DFT results

Calculations on CHCHCCO adsorbed on Cu(111) with rev-vdW-DF2 yield a d$_{min}$(C–Cu), adsorbate C to surface Cu of 1.98 Å, an intra-adsorbate C–H bond length of 1.10 Å, a r$_{max}$(C–C), adsorbate-internal bonds of 1.46 Å and an intra-adsorbate C–O bond length of 1.17 Å.